Simulation summary

A phosphorus atom occupying a silicon lattice site (P_Si) in Hg2GeSiAs4 (space group I-4) (in the growth that favours it most) was studied in r2SCAN+rVV10 with HSE06 band edges, where its midgap formation energy equals 0.52 eV. Within r2SCAN+rVV10 with HSE06 band edges, interstitial H in Ga2Te5 (space group I4/m) (in the growth that favours it most) (remark: further charges may be stable) is found to have a midgap formation energy of 1.48 eV. An iron atom occupying a tin lattice site (Fe_Sn) in stannite Cu2BeSnS4 (in the growth that favours it most) was studied in r2SCAN with HSE06 band edges (remark: further charges may be stable), where its midgap formation energy equals 0.61 eV. A nitrogen atom occupying an oxygen lattice site (N_O) in Cs2UO2(P2O7) (space group Pmmn) (site 2b at 0.25 0.75 0.09, in the growth that favours it most) was studied in r2SCAN with HSE06 band edges, where its midgap formation energy equals 2.97 eV. Within r2SCAN+rVV10 with HSE06 band edges, an oxygen atom occupying a phosphorus lattice site (O_P) in Sr2CaP2 (space group Ibam) (in the growth that favours it most) is found to have a midgap formation energy of 1.89 eV. Al on B's site in h-BN (space group P63/mmc) (in the growth that favours it most) was studied in r2SCAN+rVV10 with HSE06 band edges (remark: further charges may be stable), where its midgap formation energy equals 2.95 eV. A lanthanum atom occupying a barium lattice site (La_Ba) in BaMg2P2 (space group P-3m1) (in the growth that favours it most) was studied in r2SCAN+rVV10 with HSE06 band edges, where its midgap formation energy equals -0.48 eV. Within r2SCAN with HSE06 band edges, Cl on O's site in Ge3O4 (space group P42/mbc) (site 8g at 0.33 0.83 0.25, in the growth that favours it most) is found to have a midgap formation energy of 2.27 eV. Within r2SCAN with HSE06 band edges, an oxygen interstitial (O_i) in Dy2OS2 (space group P2_1/c) (in the growth that favours it most) is found to have a midgap formation energy of 1.86 eV. Al on Ge's site in GeSe2 (space group Fdd2) (site 8a at 0 0 0, in the growth that favours it most) was studied in r2SCAN+rVV10 with HSE06 band edges (remark: further charges may be stable), where its midgap formation energy equals 0.32 eV. Within r2SCAN+rVV10 with HSE06 band edges, a strontium atom occupying a silver lattice site (Sr_Ag) in K2AgSb (space group Cmcm) (in the growth that favours it most) (remark: further charges may be stable) is found to have a midgap formation energy of 1.48 eV. A lanthanum atom occupying a calcium lattice site (La_Ca) in CaGeO3 (space group P-1) (site 2i at 0.24 0.27 0.49, in the growth that favours it most) was studied in r2SCAN with HSE06 band edges (remark: further charges may be stable), where its midgap formation energy equals -0.84 eV.